Within PET-OMAD-S+D3(BJ) (machine-learned potential), BiNbC₂ (#186) (at a pressure of 0.5 GPa) is found to have a volume per atom of 17 A^3/atom.